Simulation summary

compound & space group & functional & result \\
\hline
zinc-blende BeSe & F-43m & r2SCAN-L & energy of formation -0.89 eV/atom \\
trigonal TiBr$_{2}$ & P$\bar{3}$m1, no. 164 & vdW-DF-cx & calculated band gap 0.00 eV \\